InGaSe₃ in R32, #155 was studied in MACE-MPA-0 (machine-learned potential), where its energy of formation equals -0.40 eV per atom.
Within PET-OMat-S (machine-learned potential), Ag₂CuSn in Fm3̄m, #225 is found to have an energy of formation of 0.10 eV per atom.
In₂GaAs₂Sb in P3m1, #156 was studied in LDA, where its energy of formation equals -0.16 eV per atom.
Ag₃SBr in R3, #146 was studied in PBEsol, where its energy of formation equals -0.17 eV per atom.
ZrTi₂VSi₄ in Pmmm, #47 was studied in revPBE (remark: doubtful: it includes the strain energy of another functional's geometry), where its energy of formation equals -0.42 eV per atom.
EuPt₈NiAl₂ in I4₁/amd, #141 was studied in PBE+U, where its energy of formation equals -0.60 eV per atom.
Within vdW-DF-cx, TaVN2 in Amm2 (remark: doubtful: it includes the strain energy of another functional's geometry) is found to have an energy of formation of -1.56 eV per atom.
Within PBE+D3(BJ), TiSSe in P-3m1 is found to have an energy of formation of -1.12 eV per atom.